First-principles data

| Formula | System | Method | Remark | Binding energy (positive if bound) relative to interstitial H 6.5 Å into the amorphous Al2O3 (Fermi level at the VBM of monolayer MoS2) [eV] |
|---|---|---|---|---|
| an O dangling bond (backed by two Al) with added H near the interface of amorphous Al2O3 on monolayer MoS2 | 1.3 Å into the amorphous Al2O3 from interface 1 | r²SCAN+rVV10 | one site in one model; the defect moves or rebonds away from this site; includes a wider rearrangement of the stack; its depth differs with its charge; a lower structure may be missing; not checked against measurements | 0.58 |